[rev-vdW-DF2] SrHgPb (P63mc, no. 186), (11-20)-oriented surface, film thickness 10.0 Å (remark: doubtful: it includes the strain energy of another functional's geometry): E_surf = 0.67 J m-2
[LDA] Sr2PtAuAl12 (I4/mmm): volume = 19.5 Å³/atom
[r2SCAN] YTe2 (P4/nmm), neutral Te-on-Y antisite, 24-atom cell (remark: doubtful: the cell's symmetry or starting geometry may have kept it from a lower structure): electronic density of states near the Fermi level (within about 0.4 eV) = 0.310 states/eV per atom
[r2SCAN+rVV10+SOC] ZnInF6 (R-3, no. 148), (11-20)-oriented surface, film thickness 5.3 Å: work function Φ = 10.20 eV
[r2SCAN] Sc3C (R-3m, no. 166), (11-20)-oriented surface, film thickness 4.9 Å: electronic density of states near the Fermi level (within about 0.2 eV) = 1.213 states/eV per atom
[r2SCAN+D3(BJ)] 2H-tantalum(IV) sulfide, O incorporated on the S sublattice, 1/16 substitution (remark: doubtful: the cells may differ in a second way, such as a distortion that only some of them made, so their differences needn't come from the stated change): electronic density of states near the Fermi level (within about 0.4 eV) = 0.569 states/eV per atom
[HSE06] Zr3Ti3NiSb2 (P31m), neutral Ni-on-Sb antisite, 27-atom cell: electronic density of states near the Fermi level (within about 0.4 eV) = 0.683 states/eV per atom
[r2SCAN] BaAlGeF (P4/nmm, no. 129), (101)-oriented surface, film thickness 15.5 Å: mean nearest-neighbour distance = 2.560 Å, extent of the slab's atomic coordinates along the surface normal = 14.63 Å, smallest interatomic separation = 2.477 Å
[PET-OMat-S (machine-learned potential)] RuCo2Al (Fm-3m), (110) surface, 4.1 Å film: E_surf = 1.96 J m-2
[MACE-MPA-0 (machine-learned potential)] Co3PtCu8Al2 (Pm, no. 6): incompressibility = 141 GPa
[LDA] Zn3Ga5 (R-3m), Ag substituting for Zn, 1 in 12 (remark: doubtful: it includes the strain energy of another functional's geometry): energy of substitution = -0.19 eV
[r2SCAN] Y2AgSn (P4/mmm, no. 123), Li incorporated on the Ag sublattice, 1/8 substitution: energy of substitution = 0.10 eV
[PBEsol] Cu2C3S3 (P-1, no. 2), Sb incorporated on the C sublattice (site 1 of 3), 1/12 substitution: electronic density of states near the Fermi level (within about 0.4 eV) = 0.275 states/eV per atom
[r2SCAN] Si3CGe2 (Imm2), neutral C vacancy, 30-atom cell, from the pure elements: formation energy = 1.30 eV
[r2SCAN] Ta2Pd (Fmmm, no. 69), (010)-oriented surface, film thickness 12.8 Å: work function Φ = 4.28 eV
[PBEsol] SrMoN3 (P1, no. 1), Ge incorporated on the N sublattice (site 4 of 6), 1/18 substitution: total magnetic moment per cell = 1 μB, max. atomic spin moment ms = 0.233 μB